Calculated properties

Crystal	Space group	Theory	Result
As₄Mg	P2₁/c, monoclinic	r2SCAN meta-GGA	elastic tensor component C46 -1.4 GPa
GeMnNb	Pnma, orthorhombic	r2SCAN meta-GGA	elastic tensor component C11 264 GPa; elastic tensor component C12 117 GPa; elastic tensor component C13 64.5 GPa; elastic tensor component C22 205 GPa; elastic tensor component C23 86.5 GPa; elastic tensor component C33 258 GPa
IrRh₅	Cmmm, orthorhombic	r2SCAN meta-GGA	elastic tensor component C11 477 GPa; elastic tensor component C12 209 GPa; elastic tensor component C13 210 GPa; elastic tensor component C22 474 GPa; elastic tensor component C23 209 GPa; elastic tensor component C33 475 GPa
GaLa₃MnS₇	P6₃, hexagonal	r2SCAN meta-GGA	elastic tensor component C11 109 GPa; elastic tensor component C12 37.0 GPa; elastic tensor component C13 47.2 GPa; elastic tensor component C33 68.8 GPa; elastic tensor component C44 36.0 GPa
thallium purple bronze Mo₆O₁₇Tl	-	r2SCAN+U	elastic tensor component C11 165 GPa; elastic tensor component C12 62.4 GPa; elastic tensor component C13 36.4 GPa; elastic tensor component C33 63.3 GPa; elastic tensor component C44 36.1 GPa; elastic tensor component C14 7.5 GPa
Al₃AuZr₃	Cmcm, orthorhombic	r2SCAN meta-GGA	elastic tensor component C44 78.1 GPa; elastic tensor component C55 100 GPa; elastic tensor component C66 75.0 GPa
Nd₃O₇Re	Cmcm, orthorhombic	r2SCAN meta-GGA	elastic tensor component C44 56.1 GPa; elastic tensor component C55 83.6 GPa; elastic tensor component C66 72.1 GPa
Zr2Te3	P21/m	r2SCAN+rVV10	elastic tensor component C11 75.9 GPa; elastic tensor component C12 23.1 GPa; elastic tensor component C13 37.1 GPa; elastic tensor component C22 85.0 GPa; elastic tensor component C23 33.8 GPa; elastic tensor component C33 91.0 GPa
IrMnTi₂	P4/mmm, tetragonal	r2SCAN meta-GGA	elastic tensor component C11 374 GPa; elastic tensor component C12 166 GPa; elastic tensor component C13 134 GPa; elastic tensor component C33 413 GPa; elastic tensor component C44 106 GPa; elastic tensor component C66 150 GPa
CoO₆Ru₂	Cmmm, orthorhombic	r2SCAN+U	elastic tensor component C44 113 GPa; elastic tensor component C55 107 GPa; elastic tensor component C66 33.1 GPa
Al₂B₂Ru₃	Cmmm, orthorhombic	r2SCAN meta-GGA	elastic tensor component C44 116 GPa; elastic tensor component C55 150 GPa; elastic tensor component C66 102 GPa
AlLaMg	P-62m, hexagonal	r2SCAN meta-GGA	elastic tensor component C11 82.2 GPa; elastic tensor component C12 25.5 GPa; elastic tensor component C13 34.3 GPa; elastic tensor component C33 89.8 GPa; elastic tensor component C44 49.9 GPa